Calculated properties

1. gaseous Se(NEt2)2: PBE0-D3(BJ) dipole moment of the molecule, μ 1.37 D, HOMO energy level -6.14 eV, calculated E$_{gap}$ (HOMO-LUMO) 5.91 eV, vibrational zero-point energy 731.3 kJ/mol, standard entropy S° at 298 K 510 J/(mol K), harmonic frequency of the mode with the highest IR intensity 3130 cm^-1
2. amorphous In-Ga-Zn oxide (In:Ga:Zn = 4:1:1), Zn atom (bonded to 3 O and 1 H; to 4 O without the defect; 2.18 Å from the defect) at an O vacancy holding one H (charge +1; as H on metal; the missing O was bonded to 3 In and 1 Zn; nearest metals In at 2.0 Å, In at 2.2 Å, Zn at 2.3 Å, In at 2.4 Å and Zn at 3.2 Å): LAK on r2SCAN geometries (remark: such values missed their lab check; a learned potential made the glass) ⁶⁷Zn NQCC (C_Q) 38.3 MHz
3. clean C54-TiSi$_2$(001) surface, MoO2Cl2 adsorbed on a full inhibitor layer of trimethoxy(propyl)silane (bound by Si(nPr)(OMe)3 → SiC5H13O2* + CH3O*; 1.3 per nm²), 1.57 nm² cell: optB88-vdW//r2SCAN+rVV10 (remark: not checked against measurements; includes a rearrangement of the surface; the slab has a lower form) E$_{ads}$ of the molecule (negative = bound) -4.50 eV
4. a-InGaZnO$_4$ at a low density of 4.75 g/cm³, O atom (neighbours Ga at 1.86 Å (which has 4 O), Zn at 1.91 Å (3 O), Ga at 2.05 Å (5 O); 2.7 Å from the defect) at interstitial H (charge 0; as H on metal; nearest metals Zn at 1.6 Å, Ga at 3.5 Å, Ga at 4.1 Å, Ga at 4.2 Å and In at 4.4 Å): r²SCAN (remark: a learned potential made the glass; this form is never the stable one in HSE06) l = 0 component of the spin population in the atom's PAW augmentation sphere 0.006 electrons, on-site p spin magnetisation within the PAW radius 0.139 electrons
5. zinc-blende-type Al$_{0.75}$Sc$_{0.25}$N alloyed with Ga at a cation fraction of 33.3%, stress-free, one quasi-random Al20Ga16Sc12N48 cell: r2SCAN+rVV10 effective CN of N 3.9, average bond length of N 1.953 Å
6. rhenium atom replacing molybdenum next to a missing sulfur atom in a free-standing 2H-MoS$_2$ monolayer: dielectric-dependent range-separated hybrid r2SCAN (remark: such values missed their lab check) transition level ε(+1/0) measured from the VBM 0.95 eV, transition level ε(+1/0) measured down from the CBM 1.80 eV, ε(+1/0) − E$_{vac}$ -5.71 eV, transition level ε(0/-1) measured from the VBM 2.09 eV, transition level ε(0/-1) measured down from the CBM 0.66 eV, ε(0/-1) − E$_{vac}$ -4.57 eV
7. bixbyite In$_2$O$_3$, Ca$_{In}$ center, charge 0, spin 1/2, on the In site with 6 O at a mean 2.18 Å, about C1 symmetry, nucleus: O with 2 In at 2.16 to 2.23 Å and 1 Ca at 2.42 Å, with the most spin: HSE06 (remark: a lower, rearranged state exists) spin-up minus spin-down p occupation in the atom's PAW sphere 0.629 electrons
8. zinc-blende SiGe (No. 216), (V$_{Ge}$ + V$_{Si}$) complex, an ordered alloy, charge +1, spin 1/2, about Cs symmetry, nucleus: Si with 3 Ge at 2.39 to 2.40 Å, with the most spin: r2SCAN on HSE06 geometries (remark: the isotropic part lacks core polarization) isotropic hyperfine constant a(²⁹Si) -290 MHz, b(²⁹Si) (A∥ = a + 2b) -43.8 MHz